DFT results

hydroxylated α-cristobalite SiO₂(101) (single silanols, 4.9 OH/nm²), reaction O-Sn(NMe2)2(OH)* + H2O → O-Sn(NMe2)(OH)2* + HNMe2 (co-reactant's ligand exchange; following O-H* + Sn(NMe2)4 → O-Sn(NMe2)3* + HNMe2 and then O-Sn(NMe2)3* + H2O → O-Sn(NMe2)2(OH)* + HNMe2; the grafted Sn is bonded to one O of the surface), cell area 1.63 nm² by HSE06-D3(BJ)//r2SCAN+rVV10 with a ωB97M-V cluster correction (remark: not checked against measurements) => reactant adsorption energy (negative if bound) -0.78 eV, E_rxn (non-interacting reactants to non-interacting products) -0.19 eV, ΔE_rxn from separated reactants to products still adsorbed on the surface -1.39 eV, volatile by-product desorption energy 1.21 eV
clean Ge(111)-2×2 with adatoms, reaction GeH3Cl(g) → GeH3* + Cl* (dissociative adsorption; GeH3 goes to the Ge rest atom and Cl to the Ge adatom) at an adatom and the nearest rest atom (bare Ge and bare Ge), 1.66 nm² cell by HSE06-D3(BJ)//r2SCAN+rVV10 (remark: not checked against measurements) => adsorption energy before reaction (negative if bound) -0.52 eV, reaction energy ΔE, separated reactants → product -1.62 eV